DFT results

Rb2BaSnI6 in R3; SG4; average high-frequency dielectric constant 3.825; n_avg (long-wavelength limit, mean over directions) 1.956; double refraction (n_e − n_o) -0.003
YAgS2 in P2/m; r2SCAN+D3(BJ); average high-frequency dielectric constant 6.184; n_avg (long-wavelength limit, mean over directions) 2.487
LuGaAl2Se6 in R3m; r2SCAN+D3(BJ)-ATM (remark: doubtful); average high-frequency dielectric constant 6.215; n_avg (long-wavelength limit, mean over directions) 2.493
β-Lu2Si2O7; r2SCAN+D3(BJ)-ATM; average high-frequency dielectric constant 3.104; n_avg (long-wavelength limit, mean over directions) 1.762 [experiment: Lu2Si2O7 (C2/m): refractive index = 1.74 (Ce-doped)]
ordered Cd0.2Zn0.8Te in Imm2; PBEsol (remark: doubtful); average high-frequency dielectric constant 9.087; isotropic average of the lattice thermal conductivity tensor at 300 K 7.734 W/m-K; direction-averaged lattice contribution to the thermal conductivity at 300 K with every element isotopically pure 7.908 W/m-K; n_avg (long-wavelength limit, mean over directions) 3.014
YInSc2Al2N6 in Cm; r2SCAN+D3(BJ); average high-frequency dielectric constant 7.522; n_avg (long-wavelength limit, mean over directions) 2.743
ordered Mg0.5Hg0.25Zn0.25Te in Pmm2; LDA (remark: doubtful); average high-frequency dielectric constant 8.247; n_avg (long-wavelength limit, mean over directions) 2.872
Al3GaSiO8 in Cm; r2SCAN; average high-frequency dielectric constant 3.037; n_avg (long-wavelength limit, mean over directions) 1.743
BaAlSnH in P3m1; PBEsol (remark: doubtful); average high-frequency dielectric constant 16.09; n_avg (long-wavelength limit, mean over directions) 4.011
V2MoO8 in Cmm2, ε = -2.25% along [010], all other strain components zero; PBEsol (remark: doubtful); average high-frequency dielectric constant 6.379; n_avg (long-wavelength limit, mean over directions) 2.526
PbTiF6 in Fm-3m, +1.5% uniaxial strain along [001]; PBEsol; average high-frequency dielectric constant 2.506; n_avg (long-wavelength limit, mean over directions) 1.583; double refraction (n_e − n_o) -0.002
ZnAlSbTe in R3m, -1% uniaxial strain along [1-100]; AK13; average high-frequency dielectric constant 8.130; n_avg (long-wavelength limit, mean over directions) 2.851
Hf2GePtS8 in C2/m; PBEsol (remark: doubtful); average high-frequency dielectric constant 11.09; n_avg (long-wavelength limit, mean over directions) 3.331
YCuSnSe2S in Cc, +2.4% biaxial (100) strain at constant perpendicular cell length; PBEsol (remark: doubtful); average high-frequency dielectric constant 10.88; n_avg (long-wavelength limit, mean over directions) 3.298
CuScSe2 in I-42d; PBEsol (remark: doubtful); average high-frequency dielectric constant 9.277; n_avg (long-wavelength limit, mean over directions) 3.046
RaPbSe2 in R-3m; AK13; average high-frequency dielectric constant 6.466; n_avg (long-wavelength limit, mean over directions) 2.543
Ta2O5 in Pmmn, +4.5% biaxial strain in the (001) plane, other dimensions held; PBEsol; average high-frequency dielectric constant 5.532; n_avg (long-wavelength limit, mean over directions) 2.352 [experiment: unstrained Ta2O5 (phase not stated): electronic permittivity = 4.8, refractive index = 2.24 (single crystal, at 514.5 nm)]
chalcopyrite ZnSiSb2; r2SCAN (remark: doubtful); average high-frequency dielectric constant 14.30; n_avg (long-wavelength limit, mean over directions) 3.782
ordered CuGa0.5Al0.5TeSe in C2; HLE16; average high-frequency dielectric constant 7.090; n_avg (long-wavelength limit, mean over directions) 2.663
Ruddlesden-Popper Rb2CdCl4; LDA+U; average high-frequency dielectric constant 2.897; n_avg (long-wavelength limit, mean over directions) 1.702; double refraction (n_e − n_o) -0.035
NaHgSbS4 in I-4; GAM; average high-frequency dielectric constant 4.647; n_avg (long-wavelength limit, mean over directions) 2.156; double refraction (n_e − n_o) 0.015
BeAg2SiS4 in I-4; PBEsol; average high-frequency dielectric constant 6.831; n_avg (long-wavelength limit, mean over directions) 2.614; double refraction (n_e − n_o) -0.102
TlI in Fm-3m; PBEsol; average high-frequency dielectric constant 6.574; n_avg (long-wavelength limit, mean over directions) 2.564; double refraction (n_e − n_o) 0.000 [experiment: TlI (Cmcm): electronic permittivity = 7.7 (square of refractive index, labelled sodium D line), refractive index = 2.78 (at 589 nm, 298 K)]
ordered MgSiP0.5Sb1.5 in C2; r2SCAN (remark: doubtful); average high-frequency dielectric constant 10.49; n_avg (long-wavelength limit, mean over directions) 3.239
Sr4In6O12Te in I-43m; r2SCAN; average high-frequency dielectric constant 3.266; n_avg (long-wavelength limit, mean over directions) 1.807; double refraction (n_e − n_o) 0.000
ordered AgBr0.5Cl0.5 in Cmmm; AM05 (remark: doubtful); average high-frequency dielectric constant 4.181; n_avg (long-wavelength limit, mean over directions) 2.045
CaIn2SnO6 in R3; r2SCAN+D3(BJ); average high-frequency dielectric constant 4.054; n_avg (long-wavelength limit, mean over directions) 2.013; double refraction (n_e − n_o) -0.047
Mg2PN3 in Cmc21; r2SCAN; average high-frequency dielectric constant 3.970; n_avg (long-wavelength limit, mean over directions) 1.992
ordered CsGeTe0.5Se0.5S2 in P1; r2SCAN+D3(BJ)-ATM; average high-frequency dielectric constant 4.071; n_avg (long-wavelength limit, mean over directions) 2.018
MgAl2O4 spinel; PBEsol+D3(BJ); average high-frequency dielectric constant 3.076; n_avg (long-wavelength limit, mean over directions) 1.754; double refraction (n_e − n_o) 0.000 [experiment: electronic permittivity = 3 (from n squared), refractive index = 1.723 (spinel, at 589 nm)]
CsK3Pb4O6 in R3; PBEsol; average high-frequency dielectric constant 5.045; n_avg (long-wavelength limit, mean over directions) 2.246; double refraction (n_e − n_o) -0.008
BaB2GeO6 in R-3; HLE16; average high-frequency dielectric constant 2.829; n_avg (long-wavelength limit, mean over directions) 1.682; double refraction (n_e − n_o) -0.118